| compound | symmetry | case | method | remark | result |
|---|---|---|---|---|---|
| Zn₄InGaO₇ | P6₃/mmc | +1% uniaxial strain along [1-100] | r²SCAN | without LO-TO splitting | highest zone-center phonon frequency 637 cm⁻¹ |
| CdHg2ZnTe2S2 | Cm | - | r²SCAN | doubtful: the gap is so narrow that the bands may be inverted | hole mass (harmonic mean over directions) 0.095 m_e |
| CsScCdI₆ | P312 | - | HSE06 | - | lowest optical phonon at the zone centre (negative if imaginary) 27.17 cm⁻¹ |
| Ga₆Si₅ | R3̄c | - | HSE06 | - | mean electron effective mass 0.18 electron masses |
| Mn₃WB₈ | Fmmm | - | optB88-vdW | - | net magnetic moment 0.6 μB per atom |
| BeIn₂SnAs₂P₂ | C2 | - | HSE06 | - | lattice constant a 12.93 Å; lattice constant b 5.730 Å; lattice constant c 5.726 Å; density 4.959 g/cm³; mean distance to the nearest neighbour 2.358 Å; β of the conventional cell 116.0 ° |
| Ba2Pd2SiGe5 | Amm2 | +2.4% shear strain between [010] and [100] | r²SCAN | - | calculated band gap 0.0 eV |
| B2 VRu | Pm-3m | -3% biaxial strain in the (111) plane | SCAN+rVV10 | - | density of states within about 0.2 eV of the Fermi level 1.385 states/eV per atom; mean Fermi velocity 3.447 10⁵ m/s; energy relative to the unstrained cell 30.56 meV/atom; mean in-plane stress, positive in tension -14.39 GPa |
| Ni2CuAl | I4/mmm | - | r²SCAN+rVV10 | - | volume 11 Å³ per atom |
| CsIn₂ | Imma | - | GGA-PBEsol | - | volume 35 Å³ per atom |
| wurtzite Si₀.₅Ge₀.₅ | - | - | PBEsol on HSE06 bands + spin-orbit coupling | doubtful | hole mobility at 300 K (mean over directions) 5436 cm²/(V s); hole mobility at 300 K (in the basal plane) 7019 cm²/(V s); hole mobility at 300 K (in the strained plane, on average) 7019 cm²/(V s) |
| Hf₂Mn₃Fe | R3̄m | +2% uniaxial strain along [0001], other dimensions held | GGA-PBEsol | - | lowest optical phonon at the zone centre (negative if imaginary) 135.8 cm⁻¹ |